Simulation summary

Compound & Space group & Case & Method & Remark & Result \\
\hline
bismuth antimonate & Cmmm & at 4 GPa & HSE06@PBE & - & computed direct gap Eg,dir 3.151 eV \\
CsSr2AsI2 & P-6m2 & - & rSCAN & - & ΔEf -1.64 eV/atom \\
ZrTiS2Se2 & - & sheet & DFT (r2SCAN) & - & valence band maximum below the vacuum level 5.72 eV \\
Sc2AlBiO6 & R3 & R3 order with 38% unlike pairs & MACE-MPA-0+D3(BJ) (machine-learned potential) & - & volume 11.8 Å^3/atom \\
Al4N3P & P-43m & - & DFT (r2SCAN) & - & ΔEf -1.10 eV/atom \\
Zn4GeSiO8 & I-4 & -1% uniaxial strain along [110] & DFT (r2SCAN) & - & strain energy Es 0.404 meV/atom; uniaxial normal stress (compression negative) -1.111 GPa \\
NaCrN2 & I-42d & +1.6% biaxial strain in the (001) plane, other dimensions held & DFT-PBE & - & net spin moment 0.24 μB per atom \\
MgSnO2 & Pmm2 & Pmm2 order with 67% unlike pairs & PBE+D3(BJ) & - & relative energy E_rel (reference: Imma ordering) 11.90 meV/atom \\
BiSbS3 & - & sheet & TPSS & - & valence band maximum below the vacuum level 5.84 eV \\
thallium metaphosphate & P-42_1c & +0.5% uniaxial strain along [001] & DFT-PBEsol & - & volume 15.9 Å^3/atom \\
Sr2PdHgO4 & P4/mmm & - & DFT (r2SCAN) & doubtful & electronic DOS in a window of about ±0.2 eV centered on the Fermi energy 0.156 states/eV per atom \\
Ga5AlN6 & P3m1 & +0.8% biaxial strain in the (0001) plane & PET-OMAD-S (machine-learned potential) & - & volume 11.4 Å^3/atom \\